r²SCAN run on CuSbS₂ [#36] finished: mass per unit volume = 4.66 g/cm3, energy relative to competing phases = 43 meV atom⁻¹, cohesive energy per atom = 3.37 eV/atom [experiment: CuSbS2 (orthorhombic, Pnma): density 4.98 g/cm³]
HSE06 run on CaICl [P3m1] finished: theoretical bandgap energy = 4.98 eV
PBEsol run on Bi₂PtTi₃Zr₃ [#189] finished: resistivity of a square wire of width 8 nm at 300 K = 58.2 μΩ cm
r²SCAN run on PtBaSi [#194] finished: volume per atom = 25.5 Å³/atom
r2SCAN+rVV10 run on Bi₂O₅Te [#8] finished: wavenumber of the lowest optical phonon at the Γ point = -16 cm⁻¹, highest zone-centre phonon wavenumber with the longitudinal-optical (LO) correction = 769 cm⁻¹
r2SCAN+rVV10, averaged at 300 K run on InSe [#58] finished: average hole effective mass = 0.38 m0 [experiment: InSe (hexagonal): hole mass 0.5 m_e (in the basal plane)]
r2SCAN+rVV10 run on WMoO6 [R3] finished: theoretical bandgap energy = 2.79 eV
HSE06+D3 run on InOI [#59] finished: theoretical minimum direct band gap = 2.50 eV, mass per unit volume = 6.13 g/cm3, energy relative to competing phases = 34 meV atom⁻¹
HSE06 run on MgIn2Te4 [P-42m] finished: theoretical minimum direct band gap = 1.62 eV
r2SCAN+rVV10 run on NaBBr₄ [#63] finished: E_f = -0.93 eV/atom
phonons alone in PBEsol, at 300 K run on MgB [P63/mmc] finished: 300 K mean free path of conduction electrons = 26.9 nm
r²SCAN run on HfLiCsF₆ [#149] finished: theoretical bandgap energy = 7.92 eV
a constant relaxation time in r2SCAN with spin-orbit coupling run on Sb₂SeCl [#166], temperature: 900, doping: 20 finished: Seebeck coefficient at 900 K and an electron concentration of 10²⁰ cm⁻³ in the constant relaxation time approximation = -70 μV/K, S (p-type, 10²⁰ cm⁻³, 900 K, constant τ) = -28 μV/K
r2SCAN+rVV10 run on BiY₃O₄Cl₄ [#25] finished: mass per unit volume = 5.47 g/cm3, energy relative to competing phases = -6 meV atom⁻¹, cohesive energy per atom = 5.70 eV/atom
HSE06 run on Zn₃Rb₂Te₄ [#21] finished: theoretical minimum direct band gap = 2.25 eV
DD-r2SCANH with spin-orbit coupling run on K4HfTiO6 [Cm] finished: theoretical bandgap energy = 7.19 eV
r²SCAN run on Be₃PtIr₃Tc [#38] finished: magnetization M = 0.00 Bohr magnetons per atom
r²SCAN run on AlGaHf₄C₂ [#187] finished: volume per atom = 16.4 Å³/atom
PBEsol run on Th₄SbTe₃ [#221], wavelength: 800, thickness: 10 finished: b* = -3, C* value in CIELAB colour space = 8, solar absorptance of a flat surface = 45 %, daylight transmittance at a film thickness of 10 nm = 56 %, hyperbolic bandwidth = 0.00 eV, ΔR between polarizations at 800 nm = 0 points
r2SCAN+rVV10 run on CoO(OH) [R3m] finished: mass per unit volume = 5.02 g/cm3, cohesive energy per atom = 4.55 eV/atom [experiment: CoO(OH) (NaHF2 type, R-3m): density 4.92 g/cm³ (X-ray density, X-ray powder diffraction)]
r²SCAN run on Pa2SnH4 [I4/mcm] finished: magnetization M = 0.37 Bohr magnetons per atom
r²SCAN run on Pb₂HgPd₅Mg₂ [#160] finished: bulk modulus B = 105 GPa
r2SCAN+rVV10 run on Sc3RhO6 [R-3] finished: E_f = -3.06 eV/atom
r²SCAN run on RuYPO [#129] finished: volume per atom = 15.6 Å³/atom